Computed values

Calculations on cubic GeTe(100) grown on KNO3(11-20) with r2SCAN+rVV10 with HSE06 band edges yield a barrier height for holes going from GeTe to KNO3 of 3.63 eV and a barrier height for electrons going from KNO3 to GeTe of -1.15 eV.

Calculations on F-43m GaAs(100) on P21/c NdS2(100) with r2SCAN+rVV10 with HSE06 band edges (remark: 4f levels left out) yield a barrier height for holes going from GaAs to NdS2 of 1.18 eV and a barrier height for electrons going from NdS2 to GaAs of 1.46 eV.

With r2SCAN+rVV10 with HSE06 band edges, we obtain for TiNiSn(110) grown on CuInSe2(110) a barrier height for holes going from TiNiSn to CuInSe2 of 0.488 eV and a barrier height for electrons going from CuInSe2 to TiNiSn of 0.341 eV.

Calculations on hexagonal GaN(11-20) grown on AlN(11-20), lattice match 2 with r2SCAN+rVV10 with HSE06 band edges yield a barrier height for holes going from GaN to AlN of 0.758 eV and a barrier height for electrons going from AlN to GaN of -1.69 eV. Experiment gives the interface of AlN with GaN a valence band offset of 0.67 eV (GaN's edge is the higher, approximately corrected for piezoelectric fields, XPS) and a conduction band offset of 1.75 eV (in size, approximate value).